DFT results

crystal, case, method, remark, harmonic wavenumber of the lowest mode in the band [cm⁻¹], position of the band's highest-lying mode in the harmonic approximation [cm⁻¹]
α-cristobalite SiO2(101) with a single-silanol density of 4.9 nm⁻², "band of the bend of CH bonded to two C and Ru (mixed with the C-C stretch of CH bonded to two C and Ru; the 4th highest in wavenumber of 6 such; 2 modes per cell) at the reacting site after the step O-H* + RuCpEt(CO)2 → O-Ru(C5H5)(CO)2* + C2H6, 1.6 nm² cell", r²SCAN+rVV10, such values missed their lab check in r2SCAN+rVV10; the product may have lower forms, 1016, 1030
(NH2 + H)/Si(100)-(2×1) with one pair on every dimer and all pairs oriented alike along the row, "band of the wag of CH2 bonded to C and N (mixed with the umbrella of CH3 bonded to C; 3 modes per cell) at the reacting site after the step N-H* + Hf(NEtMe)4 → N-Hf(NEtMe)3* + HNEtMe, 1.2 nm² cell", r²SCAN+rVV10, the product may have lower forms, 1361, 1381